Computed values

Formula & Symmetry & Theory & Result \\
\hline
NbTi$_{3}$RbO$_{9}$ & Pmn2$_{1}$, #31 & r²SCAN & formation energy relative to the convex hull 0.0 meV per atom; cohesive energy E$_{c}$ 6.47 eV/atom; theoretical density 4.24 g/cm3 \\
Li3Tl3MgBr8 & R-3m & r²SCAN+rVV10 & formation energy relative to the convex hull 43 meV per atom; cohesive energy E$_{c}$ 3.09 eV/atom; theoretical density 5.12 g/cm3; SOC-corrected formation energy -1.344 eV/atom \\